PET-MAD-S 1.6+D3(BJ) (machine-learned potential) predicts that HfZrS2Se2 (space group Cm, #8) has an atomic volume of 24 Å^3/atom.
CHGNet 0.3.0 (machine-learned potential) gives In2MnFeO6 (space group P-6m2, #187) a bulk modulus B of 138 GPa.
r2SCAN gives a sheet of V2Se3Te a magnetic moment of 0.3 Bohr magnetons per atom.
rev-vdW-DF2 gives GeGa2Te4 (space group R-3m, #166) (+2.4% biaxial strain in the (0001) plane) a unit cell dimension a of 4.190 Å, a length of lattice vector c of 37.70 Å, a volumetric mass density of 6.279 g/cm^3, a mean distance to the closest neighbouring atom of 2.847 Å, a smallest first-neighbour distance of germanium of 2.937 Å and a distance from Ge to its farthest first-shell neighbor of 2.937 Å.